DFT results

With r2SCAN shifted to the HSE06 gap, we obtain for BiInF4 in I41/amd, no. 141 an ordinary refractive index at 589 nm of 2.04 and a refractive index along the c axis at 589 nm of 2.08.